crystal, system, method, remark, "segregation energy at the free surface minus that at the interface per antisite atom (both negative if bound), for the most stable site on either fracture surface [eV]"
Sc substituting for Al at the Σ5 (210)[001] symmetric tilt grain boundary in L12 Al3Sc, one antisite atom per 1.12 nm², DFT (PBEsol), not checked against measurements, -0.22